Simulation summary

When a film of tetragonal ZrH₂(101) on α-GaF₃(10-11), lattice match 2 is calculated with r²SCAN+rVV10, the d_min (film–substrate) is 2.14 Å and the dipole potential step across the interface is -2.48 eV.
We ran r²SCAN+rVV10 on a film of cubic Yb(100) on cubic MgS(100) and found that its d_min (film–substrate) is 2.73 Å and its dipole potential step across the interface is -0.144 eV.
When a film of monoclinic ZrTe₃(001) on cubic NaCl(100) is calculated with r²SCAN+rVV10, the d_min (film–substrate) is 3.44 Å and the dipole potential step across the interface is -0.0580 eV.
We ran r²SCAN+rVV10 on a film of face-centered cubic Al(111) on B3 AlSb(110) and found that its d_min (film–substrate) is 2.61 Å and its dipole potential step across the interface is -0.266 eV.
When a film of bct In(101) on hexagonal GaN(0001)B, lattice match 4 is calculated with r²SCAN+rVV10, the d_min (film–substrate) is 2.26 Å.
We ran r²SCAN+rVV10 on a film of tetragonal TaAs(101) on cubic BAs(111)B, lattice match 3 and found that its d_min (film–substrate) is 2.18 Å and its dipole potential step across the interface is -0.0366 eV.
When a film of hexagonal WC(10-10) on cubic In₂O₃(110), lattice match 2 is calculated with r²SCAN+rVV10, the d_min (film–substrate) is 1.38 Å and the dipole potential step across the interface is 1.32 eV.
When a film of TaN(10-10) [P-62m] on rhombohedral InF₃(0001) is calculated with r²SCAN+rVV10, the d_min (film–substrate) is 2.04 Å and the dipole potential step across the interface is -0.417 eV.